DFT results

Task: estimate the HSE result for CdAl4As4S (R3m, #160).
Answer: theoretical band gap E_g 0.00 eV

Task: estimate the an optimally tuned hybrid with spin-orbit coupling result for half-Heusler NbRuSb (F-43m).
Answer: theoretical band gap E_g 0.56 eV

Task: estimate the r²SCAN result for CoIn8 (I422, #97).
Answer: theoretical band gap E_g 0.00 eV

Task: estimate the r²SCAN result for LaMgB5O10 (P21/c, #14).
Answer: theoretical band gap E_g 5.63 eV

Task: estimate the r²SCAN result for Al2MoO6 (P42/mnm, #136).
Answer: theoretical band gap E_g 1.20 eV

Task: estimate the HSE result for Ga2GeO4F2 (Pnma, #62).
Answer: theoretical band gap E_g 5.06 eV

Task: estimate the r²SCAN result for Pa2Os6B (Fm-3m, #225).
Answer: theoretical band gap E_g 0.00 eV

Q: What does r²SCAN+U give for Mn7F16 (C2/m)?
A: The theoretical band gap E_g is 0.86 eV.

Task: estimate the HSE06+D3 result for SmPdH3 (Cmcm, #63) (remark: 4f levels left out).
Answer: theoretical band gap E_g 0.00 eV

Q: What does HSE give for Cs2Cu2ZrSe4 (C222, #21)?
A: The theoretical band gap E_g is 2.62 eV.

Task: estimate the HSE result for Ag2HgSiTe3S (Cm).
Answer: theoretical band gap E_g 1.12 eV

Q: What does HSE give for AlNbO4 (P2/c, #13)?
A: The theoretical band gap E_g is 4.75 eV.

Task: estimate the DD-RSH-CAM with spin-orbit coupling result for Mg3MoN4 (Pmn21, #31).
Answer: theoretical band gap E_g 5.09 eV

Task: estimate the HSE result for NO3Cl (P212121, #19).
Answer: theoretical band gap E_g 4.99 eV

Q: What does HSE give for Pb2OF2 (P42/nmc, #137)?
A: The theoretical band gap E_g is 3.84 eV.

Q: What does r²SCAN give for TlYS2 (R-3m)?
A: The theoretical band gap E_g is 1.79 eV.

Task: estimate the G0W0 with spin-orbit coupling result for Ag2BeSnS4 (I-42m, #121).
Answer: theoretical band gap E_g 1.60 eV

Task: estimate the HSE result for Pb3TiO5 (P4/nmm, #129).
Answer: theoretical band gap E_g 2.58 eV

Task: estimate the an optimally tuned hybrid with spin-orbit coupling result for Zr3SnO8 (P-43m, #215).
Answer: theoretical band gap E_g 6.19 eV

Task: estimate the an optimally tuned hybrid with spin-orbit coupling result for Ba4Zr3O10 (I4/mmm).
Answer: theoretical band gap E_g 5.31 eV

Task: estimate the evGW0 result for beta-CaSiO3 (P-1, #2).
Answer: theoretical band gap E_g 8.45 eV

Task: estimate the HSE result for TlCuTiS3 (Cmcm, #63).
Answer: theoretical band gap E_g 0.53 eV

Q: What does HSE give for Cs2Mg3Te4 (Ibam)?
A: The theoretical band gap E_g is 3.41 eV.

Q: What does r²SCAN give for Mg6Ir (Cmcm, #63)?
A: The theoretical band gap E_g is 0.00 eV.

Q: What does HSE give for LiSmMo2O8 (P2/c, #13) (remark: 4f levels left out)?
A: The theoretical band gap E_g is 4.41 eV.

Q: What does HSE give for NaLuS2 (R-3m)?
A: The theoretical band gap E_g is 3.30 eV.

Task: estimate the HSE result for spinel ZnSc2S4.
Answer: theoretical band gap E_g 1.57 eV
Measurements on it find a band gap of 2.1 eV (spinel).

Q: What does DD-r²SCANH give for Ca3BN3 (P4/mmm)?
A: The theoretical band gap E_g is 1.93 eV.

Task: estimate the LDA result for NiAs-type TiSb.
Answer: theoretical band gap E_g 0.00 eV

Task: estimate the HSE result for Cr3BO6 (Pnma, #62).
Answer: theoretical band gap E_g 4.20 eV

Task: estimate the GW (G0W0@r²SCAN) result for Ga2GeTe (I-42d, #122) (start: r²SCAN).
Answer: theoretical band gap E_g 1.16 eV

Q: What does HSE give for zinc-blende CaSe?
A: The theoretical band gap E_g is 4.13 eV.
In the lab, CaSe (phase not stated) shows a band gap of 3.85 eV (2 K, indirect, X-Γ).